ScB2(0001) deposited on cubic HfO2(111), lattice match 2 was studied in r²SCAN+rVV10, where its minimum interfacial distance equals 2.05 Å and its dipole-induced potential shift at the interface equals 0.718 eV.
Within r²SCAN+rVV10 with HSE06 band edges, MgAg(110)/AlN(10-10) (remark: this method failed a lab check: a barrier's change between two metals on one substrate) is found to have an electron injection barrier of 2.96 eV and a hole injection barrier of 2.68 eV.